Calculated properties

| formula | space group | case | method | distance from the Ba atom to its nearest neighbour, Sb (charge +1) [Å] | displacement of the Ba atom from the lattice site (charge +1) [Å] |
|---|---|---|---|---|---|
| zincblende indium antimonide | F$\bar{4}$3m | $\mathrm{Ba_{In}}$ | DD-RSH-CAM | 3.23 | 1.55 |